Calculated properties

We ran vdW-DF2 on CHF3 adsorbed on bare Pd(111) (coverage 0.95 per nm², intact) (remark: the same calculation in r2SCAN+rVV10 missed its lab check) and found that its adsorption energy E_ads (negative = exothermic) is -0.21 eV.

When chlorine adatom on Si-terminated MoSi2(112) (tetragonal) bearing 1.8 preadsorbed C6H6 groups per square nanometre (cell cross-section 1.65 nm^2) is calculated with optB88-vdW//rev-vdW-DF2 (remark: the same calculation in rev-vdW-DF2 missed its lab check on clean surfaces; an adsorbed state may be short-lived), the E_ads (negative if bound) is -3.70 eV.

We ran r²SCAN+rVV10 on HNMe2 adsorbed on amorphous Si3N4 with 4.3 F and 4.3 NH per nm² (not dissociated, surface concentration 0.86E14 cm-2) (remark: not checked against measurements; one small patch, and a learned potential made the glass; the surface is metastable, as it has a lower form) and found that its adsorption energy E_ads (negative = exothermic) is -1.08 eV.

We ran RPBE//rev-vdW-DF2 on HI adsorbed on Rh(111) precovered with 1.9 (MeCp) per nm² (1.57 nm² cell) (remark: the same calculation in rev-vdW-DF2 missed its lab check on clean surfaces; a bond is so stretched that an adsorbate may be little more than its pieces; includes a transfer of charge that depends on the cell, and is probably overstated) and found that its E_ads (negative if bound) is 0.01 eV.

We ran rev-vdW-DF2 on Si/Ti-terminated Ti5Si3(0001) with adsorbed Ti(CH3CH(CH3)O)4 (remark: this method missed its lab check) and found that its E_ads (negative if bound) is -3.74 eV and its energy of formation from Ti(s), CH4(g), H2O(g) and H2(g) is 0.50 eV.

We ran HSE06-D3//r²SCAN+rVV10 on MgCp2 adsorbed on hydroxylated β-Ga2O3(010), with 5.8 terminal OH and 5.8 bridging OH per nm² (not dissociated, surface concentration 0.73E14 cm-2) (remark: not checked against measurements; partly dissociated, with a bond stretched by over 18%) and found that its adsorption energy E_ads (negative = exothermic) is -1.80 eV.

When RuCl2(CO)3 on Cl-precovered Ru(0001) (3.9 Cl/nm²) (cell cross-section 1.02 nm^2) is calculated with RPBE//rev-vdW-DF2 (remark: the same calculation in rev-vdW-DF2 missed its lab check on clean surfaces; the layer rearranges into a higher form than its reference, and a lower one may exist), the E_ads (negative if bound) is -1.62 eV.

We ran RPBE//rev-vdW-DF2 on Al(CH3CH(CH2)CH3)2(EtCp) adsorbed on Al-terminated Ni2Al3(10-11) (remark: the same calculation in rev-vdW-DF2 missed its lab check; an adsorbate's ring lies on the surface, and has nearly left its metal) and found that its E_ads (negative if bound) is -0.19 eV and its energy of formation from Al(s), CH4(g) and H2(g) is 14.30 eV.

We ran r²SCAN+rVV10//rev-vdW-DF2 on NbF5 adsorbed on the Si-terminated NbSi2(10-12) surface pre-covered by 13.7 F nm⁻² (cell cross-section 1.53 nm^2) (remark: the same calculation in rev-vdW-DF2 missed its lab check on clean surfaces; the surface itself rearranges; an adsorbed state may be short-lived; it may split as it lands; may include a further rebuilding of the surface) and found that its E_ads (negative if bound) is -0.60 eV.

When HF adsorbed on Si-terminated IrSi(011) (axes b < a < c) precovered with 5.1 F per nm² (1.57 nm² cell) is calculated with optB88-vdW//rev-vdW-DF2 (remark: the same calculation in rev-vdW-DF2 missed its lab check on clean surfaces), the E_ads (negative if bound) is -0.37 eV and the adsorption energy difference from the bare surface (positive if weaker) is -0.04 eV.

We ran r²SCAN+rVV10 in VASP on hexafluorobutadiene adsorbed on W(110), with half a layer of O in threefold hollows (2×1) (coverage 0.88 per nm², intact) (remark: not checked against measurements) and found that its adsorption energy E_ads (negative = exothermic) is -0.91 eV.

When CH3 adsorbed on the O-precovered (12.9 nm⁻²), Si-terminated (112) surface of tetragonal WSi2 (cell cross-section 1.24 nm^2) is calculated with RPBE//rev-vdW-DF2 (remark: the same calculation in rev-vdW-DF2 missed its lab check on clean surfaces; the surface itself rearranges; may include a further rebuilding of the surface), the E_ads (negative if bound) is -1.96 eV and the adsorption energy difference from the bare surface (positive if weaker) is 0.58 eV.

When CoCp(CO)2 adsorbed on fluorinated rutile TiO2(110), with 5.2 terminal F and 5.2 bridging F per nm² (coverage 0.87 per nm², intact) is calculated with rev-vdW-DF2//r²SCAN+rVV10 (remark: not checked against measurements; the gap nearly closes, so it's sensitive to the cell and method; depends on the slab's thickness; the surface is metastable, as it has a lower form), the adsorption energy E_ads (negative = exothermic) is -0.76 eV.

We ran RPBE//rev-vdW-DF2 on SiH3Cl adsorbed on the Si-terminated TaSi2(10-12) surface pre-covered by 7.9 Br nm⁻² (cell cross-section 1.53 nm^2) (remark: the same calculation in rev-vdW-DF2 missed its lab check on clean surfaces; the surface itself rearranges; an adsorbed state may be short-lived; the layer has a lower arrangement that the search missed; may include a further rebuilding of the surface) and found that its E_ads (negative if bound) is 0.11 eV.

When OH adsorbed on fluorinated α-Al2O3(1-102), with 8.2 terminal F and 8.2 bridging F per nm² (coverage 0.82 per nm², intact) is calculated with rev-vdW-DF2//r²SCAN+rVV10 (remark: not checked against measurements; the gap nearly closes, so it's sensitive to the cell and method; the surface is metastable, as it has a lower form; a bond of the surface opens), the adsorption energy E_ads (negative = exothermic) is -1.84 eV.

When Ni(dmap)2 adsorbed on Ni/Si-terminated NiSi(111) (dmap: 1-dimethylamino-2-propoxide) is calculated with rev-vdW-DF2 (remark: this method missed its lab check; some starts fell apart, so it may be short-lived), the E_ads (negative if bound) is -4.71 eV and the reaction energy of formation from solid nickel and the gases CH4, H2O, NH3 and H2 is 5.10 eV.

When atomic N adsorbed on GaN(10-10), with one F on each top Ga and one H on each top N (adsorbate loading of 1.01 per nm²) is calculated with rev-vdW-DF2//r²SCAN+rVV10 (remark: not checked against measurements; at best metastable, as a reacted form is lower in r2SCAN+rVV10; a bond of the surface opens), the adsorption energy E_ads (negative = exothermic) is -1.34 eV and the adsorption energy per half N2 molecule consumed, free N2 as reference is 3.82 eV.

We ran r²SCAN+rVV10 on MgCp2 adsorbed on α-cristobalite SiO2(101) with 4.9 F per nm² (coverage 0.61 per nm², intact) (remark: not checked against measurements) and found that its adsorption energy E_ads (negative = exothermic) is -0.46 eV.

When AlH(CH3)2 on the Al-precovered (3.9 atoms nm⁻²), Al/Ir-terminated IrAl(110) surface (cell cross-section 1.02 nm^2) is calculated with optB88-vdW//rev-vdW-DF2 (remark: the same calculation in rev-vdW-DF2 missed its lab check on clean surfaces; it may split as it lands), the E_ads (negative if bound) is -1.85 eV.

We ran r²SCAN+rVV10 on CH4 on Cl-terminated Ge(111), all top-layer Ge dangling bonds capped by Cl (not dissociated, surface concentration 0.80E14 cm-2) (remark: not checked against measurements) and found that its adsorption energy E_ads (negative = exothermic) is -0.10 eV.

We ran optB88-vdW//rev-vdW-DF2 on chlorine atom adsorbed on Co/Si-terminated CoSi (100) at a CH2CHCH2 precoverage of 3.4 per nm² (cell cross-section 1.17 nm^2) (remark: the same calculation in rev-vdW-DF2 missed its lab check on clean surfaces) and found that its E_ads (negative if bound) is -3.44 eV and its adsorption energy difference from the bare surface (positive if weaker) is -0.03 eV.

When Si(CH3)3(N(C(CH3)(NCH3))(CH3)) on Ni(111) is calculated with optB88-vdW//rev-vdW-DF2 (remark: the same calculation in rev-vdW-DF2 missed its lab check), the E_ads (negative if bound) is -1.55 eV and the formation energy with CH4(g), NH3(g), SiH4(g) and H2(g) as reference species is 3.27 eV.

We ran optB88-vdW//rev-vdW-DF2 on Al(C2H5)3 adsorbed on the Al-terminated Al3Ta(110) surface pre-covered by 7.2 Cl nm⁻² (cell cross-section 1.4 nm^2) (remark: the same calculation in rev-vdW-DF2 missed its lab check on clean surfaces; the surface itself rearranges; the layer rearranges into a lower form than its reference; may include a further rebuilding of the surface) and found that its E_ads (negative if bound) is -1.00 eV.

We ran RPBE-D3//r²SCAN+rVV10 on trisilylamine adsorbed on Si(110), with one H on each top Si atom (coverage 0.80 per nm², intact) (remark: not checked against measurements) and found that its adsorption energy E_ads (negative = exothermic) is -0.38 eV.

We ran ωB97M-V//r²SCAN+rVV10 on SiMe2(NMe2)2 adsorbed on bare In0.5Ga0.5As(110) (coverage 0.69 per nm², intact) (remark: the same calculation in r2SCAN+rVV10 missed its lab check; the alloy is an ordered stand-in) and found that its adsorption energy E_ads (negative = exothermic) is -1.37 eV.

When CO adsorbed on TiN(111), with a full layer of F in the places of the next N (coverage 1.08 per nm², intact) is calculated with r²SCAN+rVV10 (remark: not checked against measurements; an idealized termination; a bond of the surface opens), the adsorption energy E_ads (negative = exothermic) is -0.20 eV.

When EtSH adsorbed on bare WC(0001), ending in W (not dissociated, surface concentration 1.14E14 cm-2) is calculated with vdW-DF2 (remark: the same calculation in r2SCAN+rVV10 missed its lab check; at best metastable, as a reacted form is lower in r2SCAN+rVV10), the adsorption energy E_ads (negative = exothermic) is -0.96 eV.

When H2 on NH/Mo(110) at a precoverage of 12.5 NH/nm² (cell cross-section 1.12 nm^2) is calculated with r²SCAN+rVV10//rev-vdW-DF2 (remark: the same calculation in rev-vdW-DF2 missed its lab check on clean surfaces), the E_ads (negative if bound) is -0.12 eV.

When InMe3 adsorbed on amorphous Ta2O5 with 4.7 OH per nm² (not dissociated, surface concentration 0.79E14 cm-2) is calculated with HSE06-D3//r²SCAN+rVV10 (remark: not checked against measurements; partly dissociated, with a bond stretched by over 18%; distant slab atoms move, so it may depend on the cell's size; one small patch, and a learned potential made the glass; the surface is metastable, as it has a lower form), the adsorption energy E_ads (negative = exothermic) is -1.34 eV.

We ran HSE06-D3//r²SCAN+rVV10 on EtSH adsorbed on AlN(0001), with OH on three in four of the top Al atoms and H2O on the rest (not dissociated, surface concentration 1.00E14 cm-2) (remark: not checked against measurements; the slab has an unscreened polarization field; the surface is metastable, as it has a lower form) and found that its adsorption energy E_ads (negative = exothermic) is -0.50 eV.

When AlEt3 adsorbed on Si0.5Ge0.5(100)-(2×1), with one Cl on each dimer atom (coverage 0.82 per nm², intact) is calculated with RPBE-D3//r²SCAN+rVV10 (remark: not checked against measurements; one random arrangement of the alloy; counts from the monomer, though the vapour can be largely dimers; at best metastable, as a reacted form is lower in r2SCAN+rVV10), the adsorption energy E_ads (negative = exothermic) is -0.50 eV.

When CH3 on CoSi2(111), Si termination, precovered with 3.4 (EtCp) per nm² (cell cross-section 1.49 nm^2) is calculated with RPBE//rev-vdW-DF2 (remark: the same calculation in rev-vdW-DF2 missed its lab check on clean surfaces; the layer has a lower arrangement that the search missed), the E_ads (negative if bound) is -1.65 eV.